Formula  Symmetry  Case  Theory  Calculated bandgap [eV]  measured
Ba2ZrHfO6  No. 123  on the lattice of Ba2ZrTiO6  DFT-r2SCAN  3.99  -
c-indium oxide  -  -  HSEsol  2.48  band gap = 2.8 eV (cubic, direct)
ZrTi3O8  C222  -  DFT-r2SCAN  2.65  -
Sr2ZrPbO6  P4mm  -  HSE06@PBE  2.29  -